Simulation summary

Q: What does r2SCAN give for the (10-11) surface of WB3 (space group P-3m1)?
A: The vacuum work function is 4.67 eV.

Q: What does r2SCAN give for the AlMgGe (112) surface (space group #62)?
A: The vacuum work function is 3.93 eV.

Task: estimate the r2SCAN+rVV10 result for the (0001) surface of Mg2MnN2 (space group P-3m1).
Answer: vacuum work function 2.41 eV

Task: estimate the r2SCAN result for the hexagonal Fe3Ge (11-20) surface.
Answer: vacuum work function 4.20 eV

Q: What does r2SCAN give for the GaMo3Si5 (101) surface (space group #62)?
A: The vacuum work function is 4.39 eV.

Q: What does r2SCAN give for the (10-17) surface of Ag3Au2Zn2 (space group R-3m)?
A: The vacuum work function is 4.68 eV.

Task: estimate the r2SCAN result for the PtRuTiMg (110) surface (space group #216).
Answer: vacuum work function 4.37 eV

Q: What does r2SCAN give for the Ni2Zr2Hf (10-1) surface (space group #12) (nonmagnetic calculation)?
A: The vacuum work function is 3.22 eV.